Calculated properties

1. alpha-Al2O3 (R-3c), interstitial O next to interstitial O, charge -2: r2SCAN (remark: such values missed their lab check, which had only other elements) initial-state Al 2p core-level shift ΔE$_B$ with respect to the perfect crystal for the atom at 1.5 Å from the defect centre -0.44 eV, aluminum 2p initial-state core-level shift (CLS) in binding energy with respect to the pristine crystal, for the one atom with the lower value among 2 inequivalent types 1.9 Å from the center of the defect -0.77 eV, initial-state Al 2p core-level shift (CLS, binding-energy scale) from pristine bulk for one atom in the shell 1.9 Å from the defect center, higher in value of the shell's 2 site classes -0.65 eV, initial-state Al 2p core-level shift ΔE$_B$ with respect to the perfect crystal for the atom at 2.0 Å from the defect centre -1.06 eV, initial-state Al 2p core-level shift ΔE$_B$ with respect to the perfect crystal for the atom at 3.1 Å from the defect centre -0.53 eV, initial-state Al 2p core-level shift ΔE$_B$ with respect to the perfect crystal for the atom at 3.2 Å from the defect centre -0.51 eV